DFT results

orthorhombic In<sub>4</sub>GaAs<sub>2</sub>Sb<sub>3</sub> (space group Imm2)
functional: HSE06
remark: doubtful: it includes the strain energy of another functional's geometry
formation energy: -0.25 eV per atom

tetragonal Au<sub>2</sub>GaSb (space group I-42d)
functional: PET-OMat-S (machine-learned potential)
formation energy: -0.07 eV per atom

rhombohedral Sr<sub>3</sub>Ta<sub>2</sub>O<sub>8</sub> (space group R-3m)
functional: mBEEF
formation energy: -3.26 eV per atom

orthorhombic Mg<sub>4</sub>BiSbP<sub>2</sub>O<sub>12</sub> (space group Amm2)
functional: HSE06
formation energy: -2.43 eV per atom

trigonal CaY<sub>2</sub>Te<sub>3</sub> (space group P-3m1)
functional: PBEsol
formation energy: -1.48 eV per atom

tetragonal LaYMg<sub>6</sub> (space group P4/mmm)
functional: r2SCAN
formation energy: -0.12 eV per atom

tetragonal ScZrRuGa (space group P4mm)
functional: vdW-DF-cx
remark: doubtful: it includes the strain energy of another functional's geometry
formation energy: -0.63 eV per atom

monoclinic WMoS<sub>2</sub>Se<sub>2</sub> (space group P2/m), two-dimensional structure, thickness 1 layer
functional: rVV10
formation energy: -0.63 eV per atom

tetragonal Zr<sub>8</sub>Si (space group I4/mmm)
functional: MS-B86bl
remark: doubtful: it includes the strain energy of another functional's geometry
formation energy: -0.15 eV per atom

Ba3TcO6 (space group C2/m)
functional: MACE-MPA-0 (machine-learned potential)
formation energy: -2.39 eV per atom

rhombohedral MgPbSe<sub>2</sub> (space group R3m)
functional: LDA
remark: doubtful: it includes the strain energy of another functional's geometry
formation energy: -0.82 eV per atom

chalcopyrite magnesium germanium arsenide
functional: r2SCAN
formation energy: -0.37 eV per atom

trigonal Ba<sub>2</sub>Mg<sub>2</sub>AsPH<sub>2</sub> (space group P31m)
functional: r2SCAN
formation energy: -0.98 eV per atom

orthorhombic Sc<sub>2</sub>InN<sub>3</sub> (space group Pmmn)
functional: PBEsol
formation energy: -1.29 eV per atom

orthorhombic BaSrSi (space group Pnma)
functional: PBEsol
formation energy: -0.38 eV per atom

monoclinic Ca<sub>5</sub>As<sub>4</sub>P<sub>4</sub> (space group C2/m)
functional: LDA
remark: doubtful: it includes the strain energy of another functional's geometry
formation energy: -0.91 eV per atom

triclinic Al<sub>8</sub>C<sub>2</sub>S<sub>5</sub>O<sub>3</sub> (space group P1)
functional: PBEsol
formation energy: -1.29 eV per atom

monoclinic Ta<sub>2</sub>Re<sub>2</sub>W<sub>3</sub> (space group Cm)
functional: PET-OMAD-S (machine-learned potential)
formation energy: -0.11 eV per atom

monoclinic Ba<sub>2</sub>La<sub>2</sub>Si<sub>3</sub>Ge (space group Cm)
functional: MS-B86bl
remark: doubtful: it includes the strain energy of another functional's geometry
formation energy: -0.62 eV per atom

tetragonal Ti<sub>4</sub>MoIr<sub>5</sub> (space group P4/mmm)
functional: r2SCAN+SOC
remark: doubtful: it includes the strain energy of another functional's geometry
formation energy: -0.78 eV per atom

tetragonal NaAgInGaTe<sub>4</sub> (space group I-4)
functional: LDA
formation energy: -0.31 eV per atom

MnRhNiGa (space group F-43m)
functional: r2SCAN
formation energy: -0.54 eV per atom

rhombohedral ordered ScTe<sub>0.5</sub>Se<sub>0.5</sub> (space group R-3m)
functional: GAM
remark: doubtful: it includes the strain energy of another functional's geometry
formation energy: -0.78 eV per atom

monoclinic Ga<sub>2</sub>SSe<sub>2</sub> (space group Cm)
functional: PET-OMat-S+D3(BJ) (machine-learned potential)
formation energy: -0.62 eV per atom